{"formula": "Ni4Ga2Ge5(01-12)", "sg": "R-3m", "case": "ISPIN = 1", "xc": "r2SCAN", "surface energy [J/m²]": 0.94}
{"formula": "Sr4SnTeSe(211)", "sg": "I2_12_12_1", "xc": "r²SCAN+rVV10", "remark": "may be polar", "surface energy [J/m²]": 0.65}
{"formula": "Ba2PtH4(001)", "sg": "Pnma", "xc": "r²SCAN+rVV10", "surface energy [J/m²]": 0.64}
{"formula": "AlVO(PO4)", "sg": "C2/c", "case": "(111) facet", "xc": "r2SCAN", "remark": "may be polar", "surface energy [J/m²]": 1.40}
{"formula": "cubic perovskite BaNbO3(210)", "xc": "r²SCAN+rVV10", "surface energy [J/m²]": 1.71}
{"formula": "Y3RhC4(001)", "sg": "C2/m", "xc": "r²SCAN+rVV10", "surface energy [J/m²]": 1.30}
{"formula": "CsLaTi2O6", "sg": "Pm-3m", "case": "(310) surface", "xc": "r²SCAN+rVV10", "surface energy [J/m²]": 1.03}
{"formula": "ordered Hf0.5Zr0.5O2(111)", "sg": "P-1", "xc": "r2SCAN", "surface energy [J/m²]": 1.21}
{"formula": "Hf3O(110)", "sg": "Cmmm", "xc": "r2SCAN", "surface energy [J/m²]": 2.12}
{"formula": "Ba2CuInO3Te(001)", "sg": "P4/nmm", "xc": "r2SCAN", "surface energy [J/m²]": 0.69}
{"formula": "Cd3Si2I6F8(01-13)", "sg": "P-3", "xc": "r2SCAN", "surface energy [J/m²]": 0.06}
{"formula": "Ge2NbOF7", "sg": "Pc", "case": "(100) surface", "xc": "r²SCAN+rVV10", "remark": "perhaps lowered by a distortion", "surface energy [J/m²]": 0.36}
{"formula": "Pt6Sb(0001)", "sg": "P6_3/m", "xc": "r2SCAN", "remark": "perhaps lowered by a distortion", "surface energy [J/m²]": 1.15}
{"formula": "La6IrGa2(11-20)", "sg": "P-62m", "xc": "PBEsol", "surface energy [J/m²]": 0.92}
{"formula": "HfTiSb(001)", "sg": "I4/mmm", "xc": "r2SCAN", "surface energy [J/m²]": 1.44}
{"formula": "CaIn2Se4(110)", "sg": "Pnma", "xc": "r²SCAN+rVV10", "surface energy [J/m²]": 0.61}